We ran B2GP-PLYP-D3(BJ)//ωB97X-D3(BJ) on gaseous SnH3(OH) (name: trihydrido(hydroxo)tin) (remark: not checked against measurements) and found that its vertical ionisation energy (VIE) is 10.90 eV and its adiabatic ionisation energy is 10.27 eV.
We ran PBEsol on r2SCAN+rVV10 geometries on perovskite SrTiO3 with 2 Y substituting for Sr and 1 Sr vacancy per 8 formula units (lowest arrangement found, stress-free, space group Pmm2, pseudocubic axes a ≤ b ≤ c) (remark: not checked against measurements) and found that its mean Sr Born charge Z* parallel to a is 2.50 e, its average Sr Born charge Z* parallel to b is 2.52 e, its ⟨Z*cc⟩ of Sr is 2.70 e, its mean Y Born charge Z* parallel to a is 4.02 e, its average Y Born charge Z* parallel to b is 3.99 e and its ⟨Z*cc⟩ of Y is 3.58 e.
When an m-Hf0.5Zr0.5O2 (001) slab in vacuum (P21/c, 4 cation layers) (alternate-plane Hf/Zr ordering, with in-plane lattice relaxation, areas of the bulk-truncated slab, bare surfaces) is calculated with LDA on r2SCAN+rVV10 geometries (remark: not checked against measurements), the relative energy of the parent bulk polymorph, referenced to bulk monoclinic P21/c is 0.3 meV per cation.
We ran a collision-limit estimate on ωB97M(2)//PBE0-D3(BJ) on the gas-phase reaction ScCp2(NH2) → ScCp2 + NH2 (remark: not checked against measurements) and found that its upper-bound log10 k(p→∞) at 200 °C, with k in s⁻¹ is -25.6, its upper-bound log10 k(p→∞) at 300 °C, with k in s⁻¹ is -17.9 and its upper-bound log10 k(p→∞) at 400 °C, with k in s⁻¹ is -12.6.
When an In atom (bonded to 5 O; 3.61 Å from the defect) at an O vacancy holding one H (charge +1; as H on metal; the missing O was bonded to 2 In, 1 Ga and 1 Zn; nearest metals In at 2.1 Å, Zn at 2.2 Å, In at 2.2 Å, Ga at 2.4 Å and In at 3.6 Å) in amorphous InGaZnO_x (In/Ga/Zn molar ratio 10/1/1) is calculated with HSE06 on r2SCAN geometries (remark: such values missed their lab check, which had only other elements; a learned potential made the glass; the sign means little, as η is near 1), the ¹¹⁵In quadrupolar coupling constant C_Q is -188 MHz.
When the gas-phase dissociative electron attachment e⁻ + CH2FCH=CH2 → allyl + F⁻ (parent molecule: 3-fluoropropene, allyl: allyl radical) is calculated with ωB97M-V//ωB97X-D3(BJ) (remark: not checked against measurements), the thermodynamic threshold energy at 0 K is 0.83 eV.
We ran DD-PBE0 on O at an interstitial site in amorphous In-Ga-Zn oxide (In:Ga:Zn = 2:1:2 at. ratio) (at a site where it rests at charge 0 as a peroxide ion, with O bonded to Ga at 1.88 Å, Zn at 2.01 Å, and O bonded to In at 2.12 Å, Zn at 2.16 Å, In at 2.50 Å, Fermi level at the conduction band minimum, against ½O2) (remark: a learned potential made the glass; not checked against measurements, and a related check on crystals missed; one site in one model) and found that its ΔEf (charge 0) is 0.99 eV and its ΔEf (charge -2) is -1.36 eV.
We ran detailed balance with unit sticking on RPBE//rev-vdW-DF2 on surface-bound MoO2Cl2 on silicon-terminated tetragonal MoSi2(112) (remark: the same calculation in rev-vdW-DF2 missed its lab check on binding energies; some starts fell apart, so it may be short-lived) and found that its log10 of the rate constant for desorption in s⁻¹ at 200 °C is 4.1, its log10 of the rate constant for desorption in s⁻¹ at 300 °C is 6.5 and its log10 of the rate constant for desorption in s⁻¹ at 400 °C is 8.2.
We ran transition-state theory on optB88-vdW//r2SCAN+rVV10 on the reaction RuCp2 → C10H9Ru* + H* (by C-H scission, with the H going to the surface's N; RuCp2 = bis(cyclopentadienyl)ruthenium) at a full inhibitor layer of butanethiol (bound by BuSH → C4H9S* + ½ H2; 5.6 per nm²), less one molecule per cell, on bare TiN(100) slab (1.78 nm² surface unit cell, gas-phase pressure of 10 Pa) (remark: not checked against measurements; a higher saddle may lie on the way; an unconfirmed saddle; other bonds change too; the reference layer relaxed to a lower form; with estimated vibrations) and found that its Arrhenius activation energy referenced to the adsorbed state at 250 °C is 3.73 eV, its lg(k/s⁻¹) for the reaction starting from the adsorbed state, 250 °C is -23.2, its log10 of the rate constant of the reverse reaction in s⁻¹ at 250 °C is 4.6 and its lg(rf / s⁻¹) per site, reverse reaction excluded, T = 250 °C is -30.0.
When the Pb_Rh defect in rhodium in Fm-3m is calculated with r2SCAN + defect scattering theory, the Δρ0/c in the dilute limit is 3.40 μΩ cm per at.%.
When rutile TiO2 with 1 Pb_Ti and 1 V_O per 8-f.u. cell (energetically most favorable arrangement found, stress-free monoclinic cell (Cm), referred to ideal rutile axes with a ≤ b) is calculated with PBEsol (remark: the same calculation in r2SCAN+rVV10 missed its lab check; the rutile cell is partly reconstructed; the cell is polar, so this may be a frozen ferroelectric's response; undoped rutile TiO2 comes out much too soft), the wavenumber of the soft transverse optical phonon polarised along a is 126 1/cm, the soft-mode frequency (E ∥ b) is 126 1/cm, the soft-mode frequency along the c axis is 149 1/cm, the proportion of the ionic dielectric response along a arising from the soft phonon is 0.14, the proportion of the ionic dielectric response along b arising from the soft phonon is 0.14 and the fraction of the c-axis ionic permittivity due to the soft mode is 0.54.
We ran ωB97M-V//r2SCAN+rVV10 on the reaction Al(CO)* + CO(g) → Al(CO)2* at a top Al atom (originally bonded to 4 F and 2 O) on amorphous AlOF (for a reconstructed variant of the surface, lateral cell area 1.39 nm²) (remark: not checked against measurements; a state may be metastable; one site of one small amorphous model) and found that its ΔE_rxn for the ligand-uptake step is 1.08 eV.
When the loss of one H atom from adsorbed CH3C(O)2CHC(CH2)O to the Ru(10-15) surface, leaving CH3C(O)2CHC(CH)O* and H* is calculated with harmonic transition-state theory on r2SCAN+rVV10//rev-vdW-DF2 (remark: the same calculation in rev-vdW-DF2 missed its lab check on barriers), the 200 °C forward rate constant, log10(k/s⁻¹) is 3.0, the 300 °C forward rate constant, log10(k/s⁻¹) is 4.8, the 400 °C forward rate constant, log10(k/s⁻¹) is 6.1 and the 300 °C reverse rate constant per site at unit coverages, log10(k/s⁻¹) is 7.2.
When an isolated slab with 2 metal-atom layers built from bulk ferroelectric Pca21 ZrO2 in the (001) orientation (polar axis along c, 1×2 cell, 1 O²⁻ moved from the negative to the positive face per 53 Å² cell, face polarity as cut) is calculated with r2SCAN+rVV10 (remark: not checked against measurements), the relative energy of the parent bulk polymorph, referenced to bulk monoclinic P21/c is 34.8 meV per cation.
When MoCl5 adsorbed on a full inhibitor layer of bis(dimethylamino)dimethylsilane (bound by SiMe2(NMe2)2 + H* → SiC4H12N* + C2H7N; 2.1 per nm²) on amorphous SiO2 surface with an OH density of 4.1 nm⁻² (1.45 nm² of surface per supercell) is calculated with HSE06-D3(BJ)//r2SCAN+rVV10 (remark: not checked against measurements; one patch of a glass that a learned potential made; the slab has a lower form), the ΔE_ads for the molecularly adsorbed state (negative = stable) is -0.94 eV.
We ran transition-state theory on r2SCAN+rVV10 on the reaction Hf(NMe2)4 → C8H23HfN4* + H* (by C-H scission; Hf(NMe2)4 = tetrakis(dimethylamido)hafnium) at a full inhibitor layer of methoxytrimethylsilane (bound by SiMe3(OMe) → SiC4H11O* + ½ H2; 2.7 per nm²) on bare W(110) (1.48 nm² cell, gas at 10 Pa) (remark: not checked against measurements; an unconfirmed saddle; assumes that the H is carried off; with estimated vibrations) and found that its log10(r_net / s⁻¹) per site at 150 °C, competing reactions neglected is -11.6, its log10(r_net / s⁻¹) per site at 250 °C, competing reactions neglected is -10.7 and its log10(r_net / s⁻¹) per site at 350 °C, competing reactions neglected is -10.1.
When a Zn atom (bonded to 4 O; 3.81 Å from the defect) at an O vacancy holding one H (charge -1; as H on metal; the missing O was bonded to 1 Ga and 2 Zn; nearest metals Ga at 1.8 Å, Zn at 2.1 Å, In at 2.5 Å, Zn at 3.0 Å and Zn at 3.4 Å) in amorphous InGaZnO4 is calculated with r2SCAN (remark: such values missed their lab check; a learned potential made the glass; metals trap two of the electrons, and in HSE06 such forms are almost never as stable as charge +1; includes a lasting rearrangement of the glass), the ⁶⁷Zn quadrupole coupling constant (C_Q) is -16.3 MHz and the η (EFG) is 0.38.
When Mo_Ir at the (111) CTB in iridium in Fm-3m is calculated with r2SCAN, the QTAIM charge of Mo in the site adjacent to the fault plane is 1.21 e, the shortest interatomic distance from Mo at the site adjacent to the fault plane (closest site) is 2.696 angstrom, the QTAIM charge of Mo at a site remote from the fault is 1.22 e, the Mo nearest-neighbour distance far from the fault plane is 2.7 angstrom and the relaxation volume Ω_rel in the bulk-like region distant from the fault is 0.9 Å³.
We ran r2SCAN-D4//ωB97X-D3(BJ) on the appearance of H⁺ from gaseous BH(PH3) under electron impact (co-products: B(PH3) + 2 e⁻) (remark: not checked against measurements; a ground state's spin is unsure) and found that its thermodynamic threshold energy at 0 K is 17.75 eV.
We ran PBEsol on wurtzite GaN with Mg on 8.33% of the cation sites and Ti on 8.33% of the cation sites ((0001) film at +2% biaxial strain, one quasi-random Ga40Mg4Ti4N48 cell, single domain) (remark: not checked against measurements) and found that its piezoelectric coefficient e33 is 1.33 C m⁻², its piezoelectric coefficient e31 is -0.24 C m⁻², its piezoelectric coefficient e15 is -0.15 C m⁻² and its effective e31 of a clamped film is -0.67 C m⁻².
When the gas-phase ion-pair formation e⁻ + SeOCl → SeO⁺ + Cl⁻ + e⁻ is calculated with ωB97M-V//ωB97X-D3(BJ) (remark: not checked against measurements), the thermodynamic threshold energy at 0 K is 8.69 eV.
We ran PBEsol on the band of the wag of NH2 bonded to Hf and Si (mixed with the Si-N stretch of NH2 bonded to Hf and Si; the lower in wavenumber of 2 such; one mode per cell) at the reacting site after the step N-H* + Hf(OMe)4 → N-Hf(OMe)3* + MeOH on β-Si3N4(0001) with 6.0 NH2 and 6.0 NH per nm² (1.5 nm² cell) (remark: not checked against measurements; the product may have lower forms) and found that its per-cell infrared absorption intensity for light polarized normal to the surface is 5.1 km/mol.
When SiH2N(CH3)2* on Si-terminated Mo3Si(110) is calculated with rev-vdW-DF2, the net adsorbate charge (Bader partitioning of the electron density) is -0.51 e, the ΔΦ upon adsorption (1 adsorbate per 1.35 nm²) is -0.60 eV and the maximum harmonic vibrational wavenumber of the adsorbate is 3013 1/cm.
We ran PBEsol on rescaled r2SCAN geometries on a free-standing 0.42 nm diameter [100] nanowire of NiSi in Pnma (6 atoms per repeat, as Ni3Si3) (remark: not checked against measurements; partly reconstructed from the ideal cut) and found that its formation energy per atom relative to the parent bulk crystal at 0 K is 1.634 eV atom⁻¹ and its effective surface energy γ_eff at 0 K (excess energy per nominal area) is 2.33 J m-2.